- AgPdSc2(110) (P4/mmm, No. 123), 11.7 Å thick layer: DFT-LDA (remark: doubtful: it includes the strain energy of another functional's geometry) surface energy 1.33 J/m²
- Ir6Sc2B(111) (Fm-3m, No. 225), 4.6 Å thick layer: DFT (PBEsol) surface energy 2.58 J/m²
- antifluorite rubidium monoxide(110), 4.7 Å thick layer: HSE06 hybrid DFT surface energy 0.20 J/m²
- ZnFeTi4(101) (P4/mmm, No. 123), 11.3 Å thick layer: HSE06 hybrid DFT (remark: doubtful: it includes the strain energy of another functional's geometry) surface energy 2.50 J/m²